rev-vdW-DF2 predicts that adsorbed CH3C(C)CHC on Ru(0001) with preadsorbed O at 11.8 atoms/nm² (1.02 nm² cell) has a smallest bond length between C of the adsorbate and Ru of the surface of 2.00 Å, a longest C–C bond in the adsorbed species of 1.49 Å and a maximum C-H bond length within the adsorbate of 1.10 Å.